DFT results

| Formula | System | Theory | Remark | Infrared intensity (per cell, field normal to the surface) [km/mol] |
|---|---|---|---|---|
| α-cristobalite SiO2(101) with 4.9 single silanols per nm² | band of the Hf-O stretch of OH bonded to Hf and O (mixed with the skeletal bend at O bonded to Hf and O; one mode per cell) at the reacting site after the step O-HfCl3* + H2O2 → O-HfCl2(OOH)* + HCl (earlier: HfCl4 binds at O-H and loses Cl as HCl), 1.6 nm² cell | HSE06-D3(BJ) | not checked against measurements; the product may have lower forms; less sure, as it couples to atoms that were held | 0.8 |
| hydroxyl-terminated α-Al2O3(0001) (15.3 μ-OH/nm²) | band of the O-H stretch of OH bonded to two Al (the higher in wavenumber of 2 such; 3 modes per cell) at the reacting site before the step Ru(chd)(CO)3 → Ru(chd)(CO)2* + CO (chd = 1,3-cyclohexadiene), 1.4 nm² cell | rev-vdW-DF2 | not checked against measurements | 30 |